crystal  space group  method  compression modulus [GPa]
YInN$_2$  R3m  DFT (PBEsol)  122